Computed values

At the HISS level, interstitial H atom in the vicinity of the a-HfO2/a-Al2O3 interface (1.1 Å into the amorphous Al2O3 from interface 1, bonded to 1 O at charge +1, bonded to 1 Al + 1 Hf at charge -1) (remark: one site in one model; its depth differs with its charge; the same calculation in HSE06 missed its lab check) shows a defect level (+1/-1) above EV of a-HfO2 of 4.42 eV.
At the HISS level, oxygen vacancy with incorporated hydrogen near the interface between amorphous HfO2 and the amorphous SiO2 beneath it (1.5 Å into the amorphous SiO2 from interface 1) (remark: one site in one model; a metastable level in HSE06; the defect moves or rebonds away from this site; includes a wider rearrangement of the stack; the same calculation in HSE06 missed its lab check) shows a defect level (0/-1) above EV of a-HfO2 of 4.08 eV.